First-principles data

compound  space group  case  method  remark  result
wurtzite GaN  P63mc  complex of boron at the gallium position and lithium at an interstitial site, charge +1, Cs symmetry, local vibrational mode: the 5th highest of 9, in a phonon gap  DFT (r2SCAN)  -  mode kinetic energy fraction on the defect B 0.02; inclination to the c axis of the motion of the lithium atom in the defect 25 degrees
monoclinic ZrO2  P21/c  C on O's site next to Sr on Zr's site, charge -2, at a 4-fold site of O, C1 symmetry, local vibrational mode: the only one, an asymmetric Zr-C-Zr stretch  DFT (r2SCAN)  the structure may be metastable in r2SCAN  mode kinetic energy fraction on the defect C 0.82; fractional contribution to the mode kinetic energy from a Zr neighbour 2.08 Å away from the C of the defect 0.02
zinc-blende GaAs  F-43m  complex of magnesium at the gallium position and oxygen at the arsenic position, charge -2, Cs symmetry, local vibrational mode: the 3rd highest of 3  DFT (r2SCAN)  -  mode kinetic energy fraction on the defect Mg 0.44; kinetic energy fraction of the mode localized on the larger contributor of the 2 Ga neighbors at 1.92 Å from the defect O 0.18; fraction of the mode's kinetic energy on a Ga atom 1.92 Å from the defect's O atom (smaller fraction of 2 such atoms) 0.18; mode kinetic energy fraction on the defect O 0.09; vibration angle of the defect's Mg atom from a ⟨100⟩ direction 20 degrees
CuAu-type In0.5Ga0.5As  -  complex of silicon at the indium position and hydrogen at an interstitial site, In and Ga in alternate (001) planes (the real alloy is mostly random), charge 0, Cs symmetry, local vibrational mode: the 5th highest of 5  DFT (r2SCAN)  -  mode kinetic energy fraction on the defect Si 0.82; mode kinetic energy fraction on As at 2.43 Å from the defect's Si 0.09; mode kinetic energy fraction on As at 2.40 Å from the defect Si atom (higher value of 2 such neighbors) 0.04; fraction of the mode's kinetic energy on an As atom 2.40 Å from the defect's Si (smaller fraction of 2 such atoms) 0.04; inclination to the c axis of the motion of the silicon atom in the defect 34 degrees
zinc-blende GaP  F-43m  N on P's site next to interstitial H, charge -1, C2v symmetry, local vibrational mode: the highest of 6, an asymmetric Ga-H-Ga stretch  DFT (r2SCAN)  the cell may be too small  mode kinetic energy fraction on the defect H 0.99; vibration angle of the defect's H atom from a ⟨110⟩ direction 1 degrees
diamond-cubic Ge  Fd-3m  lithium at an interstitial site, at the measured lattice, charge +1, Td symmetry, local vibrational mode: the only one, 3-fold degenerate  DFT (r2SCAN)  -  mode kinetic energy fraction on the defect Li 0.80; squared amplitude of the normalized mass-weighted eigenvector on a Ge atom 2.53 Å from the defect Li, largest of 3 such values 0.04; kinetic energy fraction of the mode localized on the 2nd largest contributor of the 3 Ge neighbors at 2.53 Å from the defect Li 0.04; kinetic energy fraction of the mode localised on the 3rd largest contributor of the 3 Ge neighbours at 2.53 Å from the defect Li 0.04; fractional contribution to the mode kinetic energy from a Ge neighbour 2.54 Å away from the Li of the defect 0.04
zinc-blende InP  F-43m  complex of magnesium at the indium position and silicon at the indium position, charge 0, Cs symmetry, local vibrational mode: the 11th highest of 12 found about its light atoms, in a phonon gap  DFT (r2SCAN)  further local modes may be missing  fraction of the mode's kinetic energy on a P atom 2.32 Å from the defect's Si atom (smaller fraction of 2 such atoms) 0.03; vibration angle of the defect's Mg atom from a ⟨110⟩ direction 8 degrees
c-In2O3  -  complex of molybdenum at the indium position and an oxygen interstitial, charge +1, C1 symmetry, local vibrational mode: the 6th highest of 6, mostly of atoms other than the defect's O, in a phonon gap  DFT (r2SCAN)  -  fractional contribution to the mode kinetic energy from a Mo neighbour 1.79 Å away from the O of the defect 0.17; mode kinetic energy fraction on the defect O 0.08; fractional contribution to the mode kinetic energy from an O atom in the neighbourhood of the defect 0.07; fractional contribution to the mode kinetic energy from an In atom in the neighbourhood of the defect 0.06; fractional contribution to the kinetic energy of the mode from one oxygen atom located 2.31 Å from the defect oxygen 0.06; fractional contribution to the kinetic energy of the mode from one oxygen atom located 2.58 Å from the defect oxygen 0.05
α-Al2O3  R-3c  C on Al's site next to Ca on Al's site, charge -3, C1 symmetry, local vibrational mode: the only one found about its light atoms  DFT (r2SCAN)  -  mode kinetic energy fraction on the defect C 0.55; mode kinetic energy fraction on O at 1.41 Å from the defect's C 0.34; mode kinetic energy fraction on O at 1.48 Å from the defect's C 0.05; inclination to the c axis of the motion of the carbon atom in the defect 55 degrees
4H-SiC  -  complex of carbon on the silicon site and oxygen at the carbon position, 4H polytype, charge +1, Cs symmetry, local vibrational mode: the highest of 3, mostly of atoms other than the defect's C and O, in a phonon gap  DFT (r2SCAN)  -  fraction of the mode's kinetic energy on one C atom 1.58 Å from the defect C (larger fraction of 2 such atoms) 0.45; normalised kinetic energy distribution (KED) weight of the C atom contributing more to the mode out of 2 nearby 0.08; fractional contribution to the mode kinetic energy from a Si atom in the neighbourhood of the defect 0.08; mode kinetic energy fraction on the smaller contributor of 2 nearby C atoms 0.03; mode kinetic energy fraction on the defect C 0.03; fraction of the mode's kinetic energy on one C atom 1.57 Å from the defect C atom 0.03
wurtzite ZnO  -  aluminum at the zinc position, charge +1, C3v symmetry, local vibrational mode: the 2nd highest of 5, mainly a stretch of O-Al  DFT (r2SCAN)  -  proportion of the vibrational mode's kinetic energy carried by an O neighbour 1.79 Å away from the Al of the defect (greatest share of 4 such neighbours) 0.40; mode kinetic energy fraction on the defect Al 0.38; mode kinetic energy fraction on O at 1.79 Å from the defect Al atom (2nd highest value among 4 such neighbors) 0.06; KE(O)/KE(mode) for O at 1.79 Å from defect Al (3rd highest ratio of 4 such atoms) 0.05; fraction of the mode's kinetic energy on one O atom 1.79 Å from the defect Al (4th largest among 4 such O atoms) 0.05; inclination to the c axis of the motion of the aluminum atom in the defect 1 degrees
o-HfO2  Pca21  complex of tantalum at the hafnium position and hydrogen at an interstitial site, charge -3, C1 symmetry, local vibrational mode: the highest of 3  DFT (r2SCAN)  -  mode kinetic energy fraction on the defect H 0.99